First-principles data

PBE0@PBE predicts that Ga1 In2 P3 (Imm2) has a computed direct gap Eg,dir of 2.272 eV.
PET-OMAD-S (machine-learned potential) predicts that potassium hexabromoselenate(IV) (Fm3̄m) has a polycrystalline longitudinal sound velocity of 2.476 km/s, an aggregate shear-wave velocity VS of 1.343 km/s and an elastic-constant Debye temperature TD of 142.3 K.
PET-MAD-S 1.6 (machine-learned potential) predicts that Na4SbTaAs4 (I222) (remark: without LO-TO splitting) has a highest-frequency Γ mode without LO–TO splitting of 259 cm-1.
GGA-PBEsol gives C3 Ge1 Si4 (P6₃mc) (-1.5% axial strain in the [0001] direction) a cell parameter a of 6.574 Å, a lattice constant c of 5.308 Å, a density of 3.695 g/cm^3, an average nearest-neighbor distance ⟨dNN⟩ of 1.962 Å, a minimum distance from Si to its nearest neighbors of 1.908 Å and a longest Si–neighbour distance in the first coordination sphere of 2.008 Å.
GGA-PBE gives Ba1 Ca1 Hf2 O6 (P4/mmm) (at 3 GPa) an electron band mass of 0.49 m₀.
PET-OMat-S (machine-learned potential) gives HfTiN2 (P4/mmm) (-0.8% uniaxial strain along [110]) (remark: without LO-TO splitting) a highest-frequency Γ mode without LO–TO splitting of 556 cm-1.
GGA-PBEsol predicts that Ag1 Mg1 Zn2 (Fm3̄m) (at 8 GPa) (remark: without LO-TO splitting) has a highest-frequency Γ mode without LO–TO splitting of 281 cm-1.
GGA-PBEsol predicts that Ge2 Na1 (P3̄m1) has a lowest zone-center optical phonon frequency (negative if imaginary) of 122.8 cm-1.
r²SCAN predicts that Ge2 Si1 (I4̄m2) has a hole effective mass (harmonic mean over directions) of 0.128 m₀.
MACE-MPA-0+D3(BJ) (machine-learned potential) predicts that chalcopyrite magnesium silicon nitride (I4̄2d) has a formation enthalpy of -1.34 eV atom⁻¹.
GGA-PBE predicts that kappa-Co₃AlC (Pm3̄m) (in the unit cell of Co₃ZnC) has a Poisson's ratio νH in the Hill approximation of 0.285, a polycrystalline longitudinal sound velocity of 7.339 km/s, an aggregate shear-wave velocity VS of 4.021 km/s and an elastic-constant Debye temperature TD of 611.4 K.
PBE+D3(BJ) gives Cl2 I2 Na1 Sb1 (P3m1) a formation enthalpy of -0.91 eV atom⁻¹.
GGA-PBE gives a sheet of Bi5SbS9 (+3% biaxial strain in its plane) a computed direct gap Eg,dir of 0.873 eV.
GGA-PBE predicts that GeSb2S4 (I-4m2) (remark: doubtful: it includes the strain energy of another functional's geometry) has a formation enthalpy of -0.09 eV atom⁻¹.
LDA predicts that TaSi3C2Ge2 (P3m1) (remark: doubtful: it includes the strain energy of another functional's geometry) has a formation enthalpy of 0.23 eV atom⁻¹.
PET-MAD-S 1.6 (machine-learned potential) predicts that Ba1 Hg2 Se7 Si2 (Pc) (biaxially strained by +3% in the (001) plane) has a V/N of 31.6 Å³/atom.
PET-OMAD-S (machine-learned potential) predicts that ordered Mg₀.₃₇₅Zn₀.₆₂₅S (Pm) (biaxially strained by -1% in the (100) plane) has a V/N of 20.2 Å³/atom.
PBE+D3(BJ) predicts that Ga1 In1 S1 Se1 (P3m1) (under biaxial strain of +3.6% in the (0001) plane, other dimensions fixed) (remark: without LO-TO splitting) has a highest-frequency Γ mode without LO–TO splitting of 278 cm-1.
HSE gives Cu2 In2 S3 Se1 (C2) (biaxially strained by -1.5% in the (001) plane) a computed energy band gap of 0.74 eV. Experiment gives CuInS1.5Se0.5 (alloy, I-42d) a band gap of 1.3 eV (film, spray pyrolysis).
HSE gives Al1 Ga3 N5 P1 Sc2 (P3) (biaxially strained by +4.5% in the (112̄0) plane) a computed energy band gap of 3.07 eV.
SevenNet-l3i5 (machine-learned potential) gives Co2 Si2 Zr1 (I4/mmm) (biaxially strained by +2% in the (001) plane) a V/N of 13.8 Å³/atom.
GGA-PBEsol predicts that ordered MnS₀.₅Se₀.₅ (R3̄m) (biaxially strained by +3% in the (0001) plane) has a V/N of 17.6 Å³/atom.
PET-OMat-S (machine-learned potential) predicts that wurtzite AlP (P63mc) (remark: without LO-TO splitting) has a highest-frequency Γ mode without LO–TO splitting of 428 cm-1.
PBE+D3 gives Cd1 F1 Hg1 Sb1 (P6̄m2) a V/N of 27.4 Å³/atom.
GGA-PBEsol predicts that Cr3 Ge1 Na3 O8 (P2/m) (+2% axial strain in the [010] direction) has a hole effective mass (harmonic mean over directions) of 2.970 m₀, a largest local spin magnetic moment μ_spin of 2.731 μB, a strain energy of 3.453 meV/atom and a uniaxial stress σ (positive in tension) of 5.416 GPa.
r²SCAN gives Fe1 Ni2 Pd1 (R3m) (ε = -3% along [0001], all other strain components zero) a density of states within about 0.2 eV of the Fermi energy of 0.995 states/eV per atom, a mean carrier speed at the Fermi energy of 3.137 10⁵ m/s, a spin polarization near EF of -72.39 %, a largest local spin magnetic moment μ_spin of 3.017 μB, a strain energy of 13.13 meV/atom and a uniaxial stress σ (positive in tension) of -11.39 GPa.
SevenNet-l3i5 (machine-learned potential) gives C1 N1 Ta1 Zr1 (P4/mmm) (+0.8% axial strain in the [001] direction) a strain energy of 1.022 meV/atom and a uniaxial stress σ (positive in tension) of 3.440 GPa.
MACE-MPA-0 (machine-learned potential) predicts that Al1 Ga1 In2 O6 (Cm) has a V/N of 12.0 Å³/atom.
GGA-PBEsol gives TiSi3O8 (C2/m) (on the lattice of GeSi3O8) (remark: without LO-TO splitting) a highest-frequency Γ mode without LO–TO splitting of 917 cm-1.
GGA-PBE gives PdNiAu2Sn4 (P-3m1) a density of states within about 0.2 eV of the Fermi energy of 0.436 states/eV per atom.
GGA-PBEsol predicts that TiNbSi4 (F222) (-0.75% uniaxial strain along [001]) (remark: doubtful) has a strain energy of 1.106 meV/atom.
GGA-PBEsol gives HfZrVN3 (P3m1) (remark: doubtful) a density of states within about 0.4 eV of the Fermi energy of 0.554 states/eV per atom.